Simulation summary

am-InGaZnO4, O atom (bonded to 2 In and 2 Ga; 3.97 Å from the defect) at an O vacancy holding one H (charge -1; as H on metal; the missing O was bonded to 3 In and 1 Zn; nearest metals Zn at 1.6 Å, In at 1.9 Å, In at 2.4 Å, In at 2.4 Å and Ga at 3.5 Å) by r²SCAN (remark: not checked against measurements; a learned potential made the glass; metals trap two of the electrons, and in HSE06 such forms are almost never as stable as charge +1; without the cell's charged background, about 0.2 eV higher per unit of positive charge; with the core hole its sign may differ) -> initial-state oxygen 1s core-electron binding energy minus its mean value in the film without defects 0.32 eV, initial-state O 1s core-level binding energy shift relative to the same atom in the defect-free structure -0.28 eV